Calculated properties

## adsorbed COOH on chd-precovered (1.2 nm⁻²) Ru(10-15), 1.69 nm² cell, chd: 1,3-cyclohexadiene
rev-vdW-DF2 results
remark: this method missed its lab check on clean surfaces
formation energy (gas-phase references: H2O, CH4, H2): 0.82 eV

## aqueous oxidation of the Si-B bond of Si(OH)3-BH3⁻ (a cluster model of boron-doped silicon) by HO2⁻, 3 further explicit waters, etchant at 1 mol/L, one-step oxidation
ωB97M-V/C-PCM//B3LYP-D4 results
remark: this method missed its lab check; continuum solvation is poor at so high a charge
ΔG of the reactant complex vs. separated reactants (25 °C): 11.1 kJ mol⁻¹
ΔGTS relative to separated reactants, Si-O formation, B-O formation, Si-B scission, O-O scission and H transfer, 25 °C: 87.9 kJ mol⁻¹
relative free energy of the product complex (PC) at 25 °C, with the sum of the isolated reactants set to zero: -487.3 kJ mol⁻¹

## β-Si3N4(10-10) (NH2: 4.5 nm⁻², NH: 4.5 nm⁻²), band of the Si-C stretch of CH3 bonded to Si (mixed with the rock of CH3 bonded to Si; 3 modes per cell) at the reacting site after the step N-H* + SiMe3(NMe2) → N-SiMe3* + HNMe2, 1.3 nm² cell
HSE06-D3(BJ) results
remark: the product may have lower forms
bond length averaged over the stretching bonds: 1.875 angstrom

## amorphous SiO2 with 4.1 OH groups/nm², O atom (in BHO; bonded to H and B; accepting an H bond from O, donating an H bond to O) of the adsorbed product of the step O-H* + O-B(OH)2* → (O)2B(OH)* + H2O (earlier: BCl3 binds at O-H and loses Cl as HCl, then H2O replaces the grafted group's Cl with OH, releasing HCl (twice)), coverage 0.69 per nm²
r²SCAN+rVV10 results
remark: one small patch, and a learned potential made the glass; the surface is metastable, as it has a lower form; the product may have lower forms
interatomic distance between bonded O and H atoms: 0.97 angstrom
interatomic distance between bonded O and B atoms: 1.36 angstrom
hydrogen-bond distance to the H of the donor O–H group: 2.13 angstrom
d(H···O) of the donated H-bond: 1.88 angstrom
vertical offset Δz from the highest non-H atom of the pre-adsorption surface: 0.4 angstrom

## gas-phase silylation MoO2(acac)2 + SiH2Cl2 → MoO2(SiHCl2)(acac) + Hacac, Hacac: acetylacetone (enol), acac: acetylacetonate
transition-state theory with Eckart tunneling on r²SCAN-D4//ωB97X-D3(BJ) results
remark: not checked against measurements
log10 of the bimolecular rate constant in cm³/(molecule·s) at 100 °C (high-pressure limit): -41.8
log10 of the bimolecular rate constant in cm³/(molecule·s) at 200 °C (high-pressure limit): -36.2
log10 of the bimolecular rate constant in cm³/(molecule·s) at 300 °C (high-pressure limit): -32.6
log10 of the bimolecular rate constant in cm³/(molecule·s) at 400 °C (high-pressure limit): -30.0

## a-Ga-Zn-O (cation ratio Ga:Zn = 5:1), O atom (of a hydroxyl; neighbours Ga at 1.86 Å (which has 4 O), Ga at 2.04 Å (5 O); H at 1.007 Å; 1.01 Å from the defect) at interstitial H (charge +1; as a hydroxyl; nearest metals Ga at 2.3 Å, Ga at 2.5 Å, Zn at 2.6 Å, Ga at 2.6 Å and Zn at 3.1 Å)
LAK with a full core hole on r²SCAN geometries results
remark: such values missed their lab check; a learned potential made the glass
chemical shift of the O K absorption edge onset vs. the same atom with the defect absent: 1.81 eV
change in oxygen K-edge X-ray absorption centroid energy from that of the same atom without the defect: 1.32 eV

## Si2N2O (Cmc21), C on N's site next to N on O's site, charge +2, C1 symmetry, local vibrational mode: the highest of 2, mainly a stretch of N-C
r²SCAN results
remark: its lab check passed, but had no case like this
Δω_harm (¹⁴N → ¹⁵N at the defect N): -19.7 cm⁻¹
harmonic vibrational frequency shift on substituting ¹³C for the defect's ¹²C: -30.6 cm⁻¹
change in harmonic wavenumber when one silicon-28 atom 1.77 Å from the defect's nitrogen is replaced by silicon-30: -0.9 cm⁻¹

## Mo(PF3)6 adsorbate on a tetragonal MoSi2(112) slab with Si termination and a pre-existing H adlayer of 2.4 atoms nm⁻², 1.65 nm² cell
rev-vdW-DF2 results
d_max(Mo-P) within the adsorbate: 2.38 angstrom
d_max(F-P) within the adsorbate: 1.58 angstrom

## hexagonal MoP (P-6m2, hexagonal), Sn on the Mo site, rich limits set by the pure elements or spontaneous vacancies, ignoring other compounds
PBEsol on r²SCAN geometries results
remark: not checked against measurements
dissolution energy of Sn from bulk Sn (Mo-rich): 4.97 eV
dissolution energy of Sn from bulk Sn (P-rich): 3.45 eV

## amorphous InGaZnO_x (In/Ga/Zn molar ratio 1/3/2), O atom (bonded to 2 Ga and 1 Zn; 2.77 Å from the defect) at an O vacancy holding one H (charge -1; as H on metal; the missing O was bonded to 2 Ga and 1 Zn; nearest metals Ga at 1.5 Å, Ga at 1.6 Å, Zn at 2.0 Å, Ga at 3.5 Å and Zn at 3.5 Å)
r²SCAN results
remark: not checked against measurements; a learned potential made the glass; metals trap two of the electrons, and in HSE06 such forms are almost never as stable as charge +1; without the cell's charged background, about 0.2 eV higher per unit of positive charge; with the core hole its sign may differ
initial-state contribution to the O 1s binding energy shift from the average over O atoms in the defect-free film: -0.07 eV
initial-state O 1s core-level binding energy shift relative to the same atom in the defect-free structure: -0.19 eV

## amorphous Ga2O3, O atom (bonded to 3 Ga; 3.39 Å from the defect) at interstitial H (charge -1; as H on metal; nearest metals Ga at 1.6 Å, Ga at 1.8 Å, Ga at 2.8 Å, Ga at 2.9 Å and Ga at 3.0 Å)
r²SCAN results
remark: such values missed their lab check; a learned potential made the glass; usually not the lowest form at this charge
¹⁷O C_Q: 5.16 MHz
electric-field-gradient (EFG) asymmetry η: 0.58

## InAlP2 (P-4m2) with C replacing 1.56% of the P atoms, i.e. 3.4×10²⁰ C atoms per cm³, ordered alloy, periodic array of neutral dopants, at the undoped r2SCAN lattice, no spin-orbit coupling
LAK on r²SCAN geometries results
remark: the same calculation in HSE06 missed its lab check
calculated bandgap shift upon doping, measured between the host-like band edges: -0.012 eV